We ran r²SCAN+rVV10 with HSE06 band edges on the monoclinic SrBiO3(011)/hexagonal AlN(10-10) heterojunction and found that its valence band lineup (film measured from the substrate) is 0.05 eV and its conduction band lineup (film measured from the substrate) is -4.51 eV.
When Pm-3m K3AuO(110) on R-3c Ba3W2O9(01-12) is calculated with r²SCAN+rVV10 with HSE06 band edges, the valence band lineup (film measured from the substrate) is 3.15 eV and the conduction band lineup (film measured from the substrate) is -0.37 eV.
We ran r²SCAN+rVV10 with HSE06 band edges on the tetragonal PbClF(001)/SiC(110) (F-43m) heterojunction and found that its valence band lineup (film measured from the substrate) is -1.76 eV.
We ran r²SCAN+rVV10 with HSE06 band edges on R-3m B6O(01-12) on Pna21 MgSiN2(010) and found that its valence band lineup (film measured from the substrate) is 1.84 eV and its conduction band lineup (film measured from the substrate) is -0.94 eV.
When the monoclinic ScTaO4(010)/cubic PbTe(111) heterojunction is calculated with r²SCAN+rVV10 with HSE06 band edges, the valence band lineup (film measured from the substrate) is -3.34 eV.
When the orthorhombic AlGaN2(100) [wurtzite (11-20)]/TiO2(101) (I41/amd) heterojunction is calculated with r²SCAN+rVV10 with HSE06 band edges, the valence band lineup (film measured from the substrate) is 1.88 eV and the conduction band lineup (film measured from the substrate) is 2.68 eV.
When the tetragonal ZnSiAs2(110)/monoclinic LaTaO4(100) heterojunction is calculated with r²SCAN+rVV10 with HSE06 band edges, the valence band lineup (film measured from the substrate) is 3.74 eV and the conduction band lineup (film measured from the substrate) is 0.43 eV.
When the orthorhombic ScAlO3(001)/rhombohedral GeTe(11-20) heterojunction is calculated with r²SCAN+rVV10 with HSE06 band edges, the valence band lineup (film measured from the substrate) is -3.49 eV and the conduction band lineup (film measured from the substrate) is 2.35 eV.
When the tetragonal Cu2HgSiTe4(110)/monoclinic Pb2O3(10-1) heterojunction is calculated with r²SCAN+rVV10 with HSE06 band edges, the valence band lineup (film measured from the substrate) is 1.21 eV and the conduction band lineup (film measured from the substrate) is -0.08 eV.
When the trigonal La2O3(0001)/tetragonal PbClF(001) heterojunction is calculated with r²SCAN+rVV10 with HSE06 band edges, the valence band lineup (film measured from the substrate) is 0.70 eV.
We ran r²SCAN+rVV10 with HSE06 band edges on the tetragonal AgInS2(110)/tetragonal CdSiAs2(110) heterojunction, coincidence cell 3 (remark: this method missed its lab check) and found that its valence band lineup (film measured from the substrate) is -0.80 eV and its conduction band lineup (film measured from the substrate) is -0.80 eV.
We ran r²SCAN+rVV10 with HSE06 band edges on the hexagonal BaAl2O4(10-10)/orthorhombic FeAs2(010) heterojunction and found that its valence band lineup (film measured from the substrate) is -2.26 eV and its conduction band lineup (film measured from the substrate) is 2.05 eV.
We ran r²SCAN+rVV10 with dielectric-dependent hybrid r²SCAN band edges on P-4m2 AlGaAs2(112) [zincblende (110)] on I-42d CuAlSe2(110), fit 2 (remark: not checked against measurements) and found that its valence band lineup (film measured from the substrate) is 0.43 eV and its conduction band lineup (film measured from the substrate) is -0.27 eV.
When the tetragonal ZrGeO4(001)/cubic SrSe(100) heterojunction is calculated with r²SCAN+rVV10 with HSE06 band edges, the valence band lineup (film measured from the substrate) is -3.14 eV and the conduction band lineup (film measured from the substrate) is -0.25 eV.
When the cubic BN(110)/cubic InAs(110) heterojunction is calculated with r²SCAN+rVV10 with HSE06 band edges, the valence band lineup (film measured from the substrate) is -1.91 eV and the conduction band lineup (film measured from the substrate) is 3.59 eV.
When the rhombohedral Ga2O3(10-11)/orthorhombic SrCaGe(100) heterojunction is calculated with r²SCAN+rVV10 with HSE06 band edges, the valence band lineup (film measured from the substrate) is -3.87 eV and the conduction band lineup (film measured from the substrate) is -0.09 eV.